First-principles data

compound & symmetry & system & method & remark & result & measured \\
\hline
BiScO$_{3}$ (bismuth scandium oxide) & R3c, No. 161 & - & RPBE & doubtful & hole effective mass (harmonic mean over directions) 2.078 m₀ & - \\
GaSe (gallium monoselenide) & - & atomically thin sheet, 180°-twisted bilayer, Se-on-Ga stacking & revPBE+D3(BJ) & - & ionization potential 5.41 eV & - \\
CrSe$_{2}$ (chromium diselenide) & - & atomically thin sheet, 180°-twisted bilayer, Se-on-Cr stacking & DFT (LDA) & - & calculated bandgap energy 0.00 eV & - \\
VAsBr & - & sheet, two layers, turned 180°, As over a hollow & DFT (LDA) & - & total magnetic moment per atom 0.15 μB/atom & - \\
HfNbNiSi$_{4}$Zr & Pm, No. 6 & 1/1 superlattice & DFT (r2SCAN) & - & calculated bandgap energy 0.00 eV & - \\
zinc-blende gallium monophosphide & - & - & GW (G0W0 from PBE) & - & calculated bandgap energy 2.19 eV & band gap 2.25 eV (zincblende, 300 K) \\
Nb$_{2}$PdSi$_{3}$Ti$_{2}$ & Pmmm, No. 47 & - & PET-OMAD-S (machine-learned potential) & - & cell volume per atom 14.8 Å³/atom & - \\
Cd$_{4}$S$_{3}$Se$_{3}$Zn$_{2}$ & Pm, No. 6 & 1/1 superlattice & PBE+D3(BJ) & doubtful: it includes the strain energy of another functional's geometry & formation energy -0.63 eV/atom & - \\